r2SCAN on HSE06 geometries run on wurtzite AlN (P63mc), Mg on Al's site next to Y on Al's site, charge 0, spin 1/2, about Cs symmetry, nucleus: N with 3 Al at 1.84 to 1.86 Å and 1 Mg at 1.98 Å, 3.09 Å from the atom with the most spin, mean of 2 alike (remark: in a test radical the isotropic part was over 25% off the all-electron value) finished: isotropic part of the nitrogen-14 hyperfine tensor = 2.23 MHz, dipolar hyperfine coupling T of ¹⁴N (A∥ = A_iso + 2T) = 2.28 MHz